Q: What does PET-OMat-S (machine-learned potential) give for ScInAlN3 [P3m1, no. 156] (-1% equibiaxial strain in (0001))?
A: The strain energy is 3.174 meV/atom and the average in-plane stress (tensile positive) is -4.723 GPa.

Q: What does MACE-MPA-0 (machine-learned potential) give for Ca2MgN2 [C2/m] (-0.5% biaxial strain in the (001) plane)?
A: The strain energy is 0.359 meV/atom and the average in-plane stress (tensile positive) is -0.666 GPa.

Q: What does PET-OMat-S (machine-learned potential) give for Cd3In2GaP3Se3 [Cm, no. 8] (-0.8% equibiaxial strain in (010))?
A: The strain energy is 1.048 meV/atom and the average in-plane stress (tensile positive) is -0.803 GPa.

Q: What does CHGNet 0.3.0 (machine-learned potential) give for Cr3Si-type V3Pt (uniaxial strain ∥ [110]: +0.75%)?
A: The strain energy is -0.031 meV/atom and the stress along the uniaxial loading direction (positive for tension) is 0.132 GPa.